DFT results

hcp In (input structure: Cmcm, No. 63) was studied in GAM, where its electronic DOS in a window of about ±0.2 eV centered on the Fermi energy equals 0.479 states/eV per atom and its mean Fermi velocity ⟨v_F⟩ equals 13.92 10⁵ m/s. Within DFT (PBEsol), V₂SiSb₃ in P4̄m2, tetragonal (lattice parameters set to Ti₂SiSb₃ values) is found to have an electronic DOS in a window of about ±0.2 eV centered on the Fermi energy of 0.669 states/eV per atom, an isotropically averaged Drude plasma energy of 2.237 eV, an ab-plane unscreened plasma frequency of 2.307 eV, an unscreened plasma frequency along c of 2.092 eV, a direction-averaged resistivity scaling figure of merit (ρ_0λ) of 24.63 10⁻¹⁶ Ω m² and a resistivity–mean free path product in the basal plane of 22.48 10⁻¹⁶ Ω m². HfV2SiC4 in P3m1 was studied in r2SCAN meta-GGA, where its electronic DOS in a window of about ±0.2 eV centered on the Fermi energy equals 0.386 states/eV per atom. Cs2ZnF5 in P4/mmm was studied in DFT (PBEsol) (remark: doubtful: the average over energy may be far from the value at the Fermi level itself, and can even change the other way), where its electronic DOS in a window of about ±0.2 eV centered on the Fermi energy equals 0.868 states/eV per atom.